Sc3Ga2N5 (I4/mmm), (110) surface, 6.6 Å film by DFT-LDA => IP 4.32 eV
ZrO2 (zirconia), film with its surfaces parallel to the (100) planes, approx. thickness 8 Å, Se instead of the outermost O by GGA-PBEsol => IP 6.43 eV
TiSiC2 (P3m1), (11-20) surface, 9.7 Å film by RPBE => IP 4.10 eV
Ga2 Se1 Te1, two-dimensional crystal by HSE06@PBE (remark: doubtful) => IP 5.97 eV
wurtzite zinc telluride (10-10), 15.1 Å thick by HSE06@PBE => IP 5.67 eV [measured: ZnTe (cubic): ionisation energy 5.76 eV (298 K, photoelectric threshold)]
rock-salt calcium selenide (001) (Fm-3m), 8.8 Å thick by GGA-PBEsol => IP 4.77 eV
Ca1 Cd1 O8 S2 (010) (Amm2), 10.4 Å thick by HSE06@PBE => IP 8.90 eV
GaAl2NAs2 (Imm2), (100) surface, 3.8 Å film by GGA-PBE => IP 5.65 eV